Computed values

| Formula | Symmetry | Functional | Result |
|---|---|---|---|
| NbWCo | Fddd, no. 70 | DFT-r2SCAN | Nb 4d orbital occupancy per atom 4.3; occupied Nb 4d band centre relative to E_F -2.43 eV; W 5d orbital occupancy per atom 4.9; occupied W 5d band centre relative to E_F -2.54 eV; Co 3d orbital occupancy per atom 7.8; occupied Co 3d band centre relative to E_F -2.35 eV |
| CeNiSnH | Pnma, no. 62 | DFT-r2SCAN | optical reflectivity R at 450 nm 42 %; optical reflectivity R at 550 nm 46 %; optical reflectivity R at 633 nm 48 %; optical reflectivity R at 650 nm 49 % |